First-principles data

HSE06 on r2SCAN geometries predicts that an O atom (bonded to 1 In and 3 Zn; 3.87 Å from the defect) at interstitial H (charge -1; as H on metal; nearest metals In at 1.8 Å, Zn at 1.9 Å, In at 2.5 Å, In at 2.8 Å and Zn at 2.8 Å) in a-In-Zn-O (cation ratio In:Zn = 1:1) (remark: such values missed their lab check; a learned potential made the glass; usually not the lowest form at this charge) has a ¹⁷O QCC (C_Q) of -1.53 MHz.
LAK on r2SCAN geometries predicts that an O atom (bonded to 2 In, 1 Ga and 1 Zn; 2.90 Å from the defect) at interstitial H (charge -1; as H on metal; nearest metals Zn at 1.7 Å, In at 1.8 Å, Ga at 2.9 Å, Zn at 3.0 Å and In at 3.2 Å) in InGaZnO4 (amorphous) (remark: such values missed their lab check; a learned potential made the glass; usually not the lowest form at this charge; includes a lasting rearrangement of the glass) has a ¹⁷O QCC (C_Q) of -2.47 MHz.
LAK on r2SCAN geometries gives an O atom (bonded to 1 In, 1 Ga and 2 Zn at 1.94 to 2.30 Å) in amorphous In-Ga-Zn oxide (In:Ga:Zn = 1:3:2) (defect-free, quenched sample 5) (remark: such values missed their lab check; a learned potential made the glass; the sign means little, as η is near 1) a ¹⁷O QCC (C_Q) of 1.97 MHz.
LAK on r2SCAN geometries predicts that an O atom (bonded to 3 Ga; 3.56 Å from the defect) at interstitial H (charge +1; as a hydroxyl; nearest metals Ga at 2.3 Å, Zn at 2.6 Å, Ga at 2.9 Å, In at 3.1 Å and Ga at 3.2 Å) in amorphous In-Ga-Zn-O (In:Ga:Zn = 2:2:1) (remark: such values missed their lab check; a learned potential made the glass; includes a lasting rearrangement of the glass) has a ¹⁷O QCC (C_Q) of 5.51 MHz.
r2SCAN predicts that an O atom (bonded to 2 In and 2 Zn; 2.71 Å from the defect) at an O vacancy holding two H (charge +2; as one H on metal and a hydroxyl; the missing O was bonded to 2 In and 2 Zn; nearest metals Zn at 2.0 Å, In at 2.1 Å, In at 2.6 Å, Zn at 3.0 Å and Zn at 3.0 Å) in a-In-Zn-O (cation ratio In:Zn = 1:2) (remark: such values missed their lab check; a learned potential made the glass) has a ¹⁷O QCC (C_Q) of 1.96 MHz and a quadrupolar asymmetry of 0.73.
r2SCAN gives an O atom (bonded to 1 In, 1 Ga and 2 Zn; 3.02 Å from the defect) at interstitial H (charge -1; as a hydroxyl; nearest metals In at 2.5 Å, In at 2.6 Å, In at 2.8 Å, Zn at 2.8 Å and Ga at 3.0 Å) in amorphous In-Ga-Zn oxide (In:Ga:Zn = 1:1:2) (remark: such values missed their lab check; a learned potential made the glass; metals trap two of the electrons, and in HSE06 such forms are almost never as stable as charge +1; includes a lasting rearrangement of the glass) a ¹⁷O QCC (C_Q) of -1.18 MHz and a quadrupolar asymmetry of 0.47.
HSE06 on r2SCAN geometries predicts that an O atom (neighbours Ga at 1.89 Å (which has 4 O), Zn at 1.96 Å (4 O), Zn at 2.04 Å (4 O), Zn at 2.09 Å (5 O); 2.46 Å from the defect) at an O vacancy (charge +2; the missing O was bonded to 1 In and 3 Zn; nearest metals Zn at 2.0 Å, Zn at 2.3 Å, In at 2.4 Å, Zn at 2.6 Å and Zn at 3.3 Å) in amorphous In-Ga-Zn-O (In:Ga:Zn = 1:1:4) (remark: such values missed their lab check; a learned potential made the glass; the sign means little, as η is near 1) has a ¹⁷O QCC (C_Q) of -3.06 MHz and a quadrupolar asymmetry of 0.82.
r2SCAN predicts that an O atom (bonded to 3 In and 1 Ga; 2.98 Å from the defect) at an O vacancy holding one H (charge -1; as H on metal; the missing O was bonded to 2 In and 1 Ga; nearest metals Ga at 1.9 Å, In at 2.2 Å, In at 2.5 Å, In at 3.5 Å and In at 3.7 Å) in amorphous In-Ga-Zn-O (In:Ga:Zn = 3:1:1) (remark: such values missed their lab check; a learned potential made the glass; it may ionize in a larger cell; metals trap two of the electrons, and in HSE06 such forms are almost never as stable as charge +1) has a ¹⁷O QCC (C_Q) of -2.96 MHz and a quadrupolar asymmetry of 0.58.
r2SCAN gives an O atom (bonded to 1 In and 3 Zn; 3.36 Å from the defect) at an O vacancy (charge +2; the missing O was bonded to 4 Zn; nearest metals Zn at 2.4 Å, Zn at 2.5 Å, Zn at 2.6 Å, Zn at 2.6 Å and Zn at 3.3 Å) in a-In-Zn-O (cation ratio In:Zn = 1:3) (remark: such values missed their lab check; a learned potential made the glass; includes a lasting rearrangement of the glass) a ¹⁷O QCC (C_Q) of 1.64 MHz and a quadrupolar asymmetry of 0.19.
LAK on r2SCAN geometries gives an O atom (bonded to 1 In, 1 Ga and 1 Zn; 1.54 Å from the defect) at interstitial H (charge +1; as a hydroxyl; nearest metals Zn at 2.2 Å, Zn at 2.4 Å, Zn at 2.4 Å, Ga at 2.6 Å and Zn at 2.8 Å) in amorphous In-Ga-Zn-O (In:Ga:Zn = 1:3:6) (remark: such values missed their lab check; a learned potential made the glass; includes a lasting rearrangement of the glass) a ¹⁷O QCC (C_Q) of -3.25 MHz.
r2SCAN predicts that an O atom (bonded to 4 Zn; 3.02 Å from the defect) at interstitial H (charge -1; as a hydroxyl; nearest metals Zn at 2.4 Å, Zn at 2.4 Å, Zn at 2.6 Å, Zn at 2.6 Å and Zn at 2.7 Å) in a-Ga-Zn-O (cation ratio Ga:Zn = 1:5) (remark: such values missed their lab check; a learned potential made the glass; metals trap two of the electrons, and in HSE06 such forms are almost never as stable as charge +1; includes a lasting rearrangement of the glass; the sign means little, as η is near 1) has a ¹⁷O QCC (C_Q) of -1.03 MHz and a quadrupolar asymmetry of 0.98.
HSE06 on r2SCAN geometries gives an O atom (bonded to 3 In and 1 Ga; 3.89 Å from the defect) at interstitial H (charge +1; as a hydroxyl; nearest metals In at 2.6 Å, Ga at 2.6 Å, In at 2.6 Å, Ga at 2.6 Å and In at 2.9 Å) in amorphous In-Ga-Zn-O (In:Ga:Zn = 2:1:1) (remark: such values missed their lab check; a learned potential made the glass; includes a lasting rearrangement of the glass; the sign means little, as η is near 1) a ¹⁷O QCC (C_Q) of -1.34 MHz.
HSE06 on r2SCAN geometries gives an O atom (bonded to 2 In and 2 Zn; 3.38 Å from the defect) at an O vacancy (charge +2; the missing O was bonded to 2 In and 1 Ga; nearest metals Ga at 2.0 Å, In at 2.0 Å, In at 2.9 Å, In at 3.4 Å and Ga at 3.5 Å) in amorphous In-Ga-Zn-O (In:Ga:Zn = 1:2:1) (remark: such values missed their lab check; a learned potential made the glass; includes a lasting rearrangement of the glass) a ¹⁷O QCC (C_Q) of -2.67 MHz.
HSE06 on r2SCAN geometries predicts that an O atom (bonded to 3 In and 1 Ga; 2.82 Å from the defect) at an O vacancy holding one H (charge -1; as H on metal; the missing O was bonded to 1 In and 2 Ga; nearest metals Ga at 1.9 Å, Ga at 2.1 Å, In at 2.2 Å, In at 3.5 Å and Ga at 3.7 Å) in a-In-Ga-O (cation ratio In:Ga = 1:1) (remark: such values missed their lab check; a learned potential made the glass; metals trap two of the electrons, and in HSE06 such forms are almost never as stable as charge +1) has a ¹⁷O QCC (C_Q) of 2.84 MHz.
HSE06 on r2SCAN geometries gives an O atom (bonded to 2 In and 1 Ga; 1.58 Å from the defect) at interstitial H (charge -1; as a hydroxyl; nearest metals Ga at 2.4 Å, Zn at 2.6 Å, In at 2.8 Å, In at 2.9 Å and Ga at 3.2 Å) in amorphous In-Ga-Zn oxide (In:Ga:Zn = 1:4:1) (remark: such values missed their lab check; a learned potential made the glass; metals trap two of the electrons, and in HSE06 such forms are almost never as stable as charge +1) a ¹⁷O QCC (C_Q) of 2.55 MHz.
HSE06 on r2SCAN geometries predicts that an O atom (bonded to 2 In, 1 Ga and 1 Zn; 3.77 Å from the defect) at interstitial H (charge +1; as a hydroxyl; nearest metals Zn at 2.4 Å, Zn at 2.5 Å, Ga at 2.6 Å, In at 2.7 Å and In at 2.8 Å) in amorphous In-Ga-Zn-O (In:Ga:Zn = 4:2:3) (remark: such values missed their lab check; a learned potential made the glass) has a ¹⁷O QCC (C_Q) of -3.25 MHz.
r2SCAN gives an O atom (bonded to 3 In; 2.78 Å from the defect) at interstitial H (charge -1; as H on metal; nearest metals In at 1.8 Å, In at 2.0 Å, In at 3.1 Å, In at 3.4 Å and In at 3.4 Å) in In2O3 (amorphous) (remark: such values missed their lab check; a learned potential made the glass; usually not the lowest form at this charge; includes a lasting rearrangement of the glass) a ¹⁷O QCC (C_Q) of 5.14 MHz and a quadrupolar asymmetry of 0.29.
HSE06 on r2SCAN geometries predicts that an O atom (bonded to 3 Ga at 1.84 to 1.94 Å) (the lower in coupling of 2 such) in amorphous Ga2O3 (defect-free, quenched sample 4) (remark: such values missed their lab check; a learned potential made the glass) has a ¹⁷O QCC (C_Q) of 5.86 MHz.
LAK on r2SCAN geometries gives an O atom (bonded to 1 In and 2 Ga; 3.58 Å from the defect) at interstitial H (charge +1; as a hydroxyl; nearest metals Ga at 2.4 Å, Ga at 2.5 Å, Ga at 2.8 Å, Ga at 2.8 Å and In at 3.2 Å) in amorphous In-Ga-Zn-O (In:Ga:Zn = 2:3:1) (remark: such values missed their lab check; a learned potential made the glass) a ¹⁷O QCC (C_Q) of 6.00 MHz.